Simulation summary

## HF(a) + O(a) → OH(a) + F(a) on Ir(111)
RPBE//rev-vdW-DF2 results
E_a relative to separately adsorbed reactants: 0.36 eV

## 2-cation-layer CeO2(100) slab (fluorite, Fm-3m) in vacuum, bare
r²SCAN+rVV10 results
remark: not checked against measurements; it may have no barrier to the lower form; only metastable
mean nearest-neighbor cation–anion distance in cation layer 1 from the face with higher E_vac: 2.243 Å
mean nearest-neighbor cation–anion distance in cation layer 2 from the face with higher E_vac: 2.231 Å

## LuPdIn (#189), (11-20) top surface, current along [0001], single crystal with fully diffuse surfaces
r²SCAN + a Boltzmann size-effect model results
remark: not checked against measurements; its bulk resistivity comes from a calculation that missed its lab check; the phonons aren't converged
line resistivity at 295 K (5 nm CD, aspect ratio 1): 32.6 μΩ·cm
line resistivity at 295 K (10 nm CD, aspect ratio 1): 28.8 μΩ·cm
line resistivity at 295 K (20 nm CD, aspect ratio 1): 27.0 μΩ·cm

## In-doped wurtzite AlN with In on 41.7% of cation sites, stress-free, one quasi-random Al28In20N48 cell
r²SCAN+rVV10 results
effective coordination number (ECN) of Al: 4.0
mean bond distance of Al to its bonded neighbours: 1.914 Å
effective coordination number (ECN) of In: 4.0
mean bond distance of In to its bonded neighbours: 2.131 Å
effective coordination number (ECN) of N: 3.6
mean bond distance of N to its bonded neighbours: 1.972 Å

## β-Si3N4(0001) with surface densities of 6.0 nm⁻² for NH2 and 6.0 nm⁻² for NH, band of the antisymmetric deformation of CH3 bonded to N (4 modes per cell) at the reacting site after the step N-H* + SiMe3(NMe2) → N-SiMe2(NMe2)* + CH4, 1.5 nm² cell
PBEsol results
remark: not checked against measurements; the product may have lower forms; rough, from few k-points
in-plane IR intensity per cell (x + y): 31 km/mol

## CH3CHCH2 adsorbed on the Mo/N-terminated (001) surface of β-Mo2N
detailed balance with unit sticking on r²SCAN+rVV10//rev-vdW-DF2 results
remark: the same calculation in rev-vdW-DF2 missed its lab check on binding energies
log10(k_d/s⁻¹) for desorption at 200 °C: -0.3
log10(k_d/s⁻¹) for desorption at 300 °C: 2.9
log10(k_d/s⁻¹) for desorption at 400 °C: 5.2

## Ru-substituting P at the [001] symmetric tilt Σ5 (210) grain boundary in CsCl-type RuAl, substituting on the most open Ru site, one solute atom per 1.19 nm²
r²SCAN results
remark: not checked against measurements
solute segregation energy, referenced to a substitutional site in bulk RuAl (negative values favour segregation): -2.69 eV

## substitutional P on the Co site at the CSL interface of B20-type CoSi(001) against O-terminated α-quartz SiO2(0001), most stable site, one solute atom per 1.54 nm², matched at 8:7 surface cells, rotated by 0°, SiO2 strained by 2.9% and 1.8%
r²SCAN results
remark: an idealized interface, with no sites tried inside the SiO2; the partner has distorted; the host has moments that may be an artifact; the interface was relaxed in a higher electronic state
distance between the phosphorus solute and its closest cobalt neighbor: 2.13 Å
distance between the phosphorus solute and its closest silicon neighbor: 2.20 Å
Bader charge on the P solute atom: -0.83 e
atomic volume of the P solute (Voronoi): 14.4 Å³

## elementary step CH3CH2CH2CH2* + * → CH3CH2CH2CH* + H* on Al3Ti(110) with Al termination
rev-vdW-DF2 results
stretched C-H bond length in the TS geometry (bond breaking): 1.70 Å
magnitude of the TS imaginary frequency with the slab atoms held fixed: 790 1/cm
net atomic Bader charges summed over the adsorbate in the transition state: -1.72 e
ΔZPE‡ (forward): -0.18 eV

## gas-phase dissociation InF3(SMe2) → InF3 + Me2S
PBE0-D3(BJ)//ωB97X-D3(BJ) results
remark: not checked against measurements
bond dissociation energy D_0: 1.32 eV

## rutile TiO2 with 2 Lu for Ti and 1 O vacancy in 8 formula units, lowest arrangement found, stress-free, space group Imm2, the ideal rutile cell's axes a ≤ b, single domain at 0 K and fixed strain
LDA results
remark: the same calculation in r2SCAN+rVV10 missed its lab check; undoped rutile TiO2 comes out much too soft
secant permittivity along c between ±1 MV/cm: 36.1
induced polarization along c at 1 MV/cm: 3.11 μC/cm²
c-axis energy storage density (ESD) at 1 MV/cm: 1.55 J/cm³

## amorphous oxide of In and Ga in the atomic ratio 1:1, O atom (bonded to 3 In; 2.72 Å from the defect) at interstitial H (charge +1; as a hydroxyl; nearest metals Ga at 2.4 Å, In at 2.7 Å, Ga at 3.0 Å, Ga at 3.0 Å and In at 3.1 Å)
HSE06 on r²SCAN geometries results
remark: such values missed their lab check; a learned potential made the glass
C_Q(¹⁷O): 3.52 MHz

## N on O's site in amorphous In-Ga-Zn oxide (In:Ga:Zn = 3:2:1), charge -1, as a nitride ion, with N bonded to Ga at 1.90 Å, Zn at 1.95 Å, In at 2.19 Å, In at 2.26 Å
r²SCAN results
remark: a learned potential made the glass
highest harmonic vibrational frequency of the defect atoms (host fixed): 637 1/cm
Bader effective charge of that N: -1.55 e

## monoclinic hafnium dioxide (#14), P-on-O substitution, charge +2, spin 1/2, on the O site with 3 Hf at a mean 2.08 Å, about C1 symmetry, nucleus: Hf with 6 O at 2.04 to 2.20 Å and 1 P at 2.50 Å, 2.5 Å from the atom with the most spin
DD-PBE0 on HSE06 geometries results
remark: this charge is never the stable one
spin-up minus spin-down electron count in the atom's Voronoi cell: 0.047 electrons

## amorphous InGaZnO4 (cooled at 3 K/ps), O atom (bonded to 1 In, 2 Ga and 1 Zn; 3.80 Å from the defect) at an O vacancy (charge 0; the missing O was bonded to 3 In; nearest metals In at 1.7 Å, In at 2.1 Å, In at 2.4 Å, Ga at 2.9 Å and Ga at 3.5 Å)
LAK on r²SCAN geometries results
remark: such values missed their lab check; a learned potential made the glass
C_Q(¹⁷O): -2.43 MHz

## SiO2/Si(001) (model 4), O atom (bonded to 2 Si at 1.61 to 1.63 Å with an angle of 139°; 6.5 Å into the amorphous SiO2 from the interface) in a stack
PBEsol ΔSCF on HSE06 geometries results
remark: atoms' shifts narrowly missed their lab check; one small model of the interface
O 1s XPS peak shift towards higher binding energy from the average position inside the amorphous SiO2: 0.02 eV
O 1s binding energy shift without final-state screening, measured from the average line inside the amorphous SiO2: 0.09 eV
electronic relaxation contribution to the O 1s BE shift from the average over interior oxygen atoms of the amorphous SiO2: -0.07 eV